MgPdAu6 (Fmmm), (110) surface, 4.7 Å film | PBEsol | surface energy: 1.04 J/m2